DFT-LDA gives copper at the iridium position in C15 YIr2 [Fd-3m] (1 in 16) (remark: doubtful: it includes the strain energy of another functional's geometry) a substitution energy of 0.6 eV.
BLYP predicts that a neutral vacancy on the ruthenium sublattice (next to 8 Ga) in Ru6Ga5Al [Pmmm] (24-atom cell) has a density of states within about 0.4 eV of the Fermi level of 0.742 states/eV per atom.
MACE-MPA-0 (machine-learned potential) predicts that a neutral vacancy on the selenium sublattice in ordered MoS1.5Se0.5 [Pmn21] (24-atom cell, from the pure elements) (remark: doubtful: it includes the strain energy of another functional's geometry) has a formation energy of 1.8 eV.
r2SCAN meta-GGA predicts that the neutral hydrogen interstitial in Ti2AlN [P63/mmc] (32-atom cell) has a density of states within about 0.4 eV of the Fermi level of 0.415 states/eV per atom.
MACE-MPA-0+D3(BJ) (machine-learned potential) predicts that InGa2N3 [Cm] has a formation energy of -0.4 eV/atom.
GGA-PBE gives InAs (indium arsenide) [P3m1] a lattice constant a of 4.356 Å and a lattice constant c of 7.158 Å.
r2SCAN meta-GGA predicts that a (11-20)-oriented CuPt-ordered GaAs0.5Sb0.5 surface [R3m] (8.3 Å film) has a computed smallest direct gap of 1.221 eV. Experimentally, bulk GaAs0.5Sb0.5 (alloy, F-43m) has a band gap of 0.81 eV.
PBE+D3(BJ) gives 4H-tin disulfide a volume of 23 Å³/atom.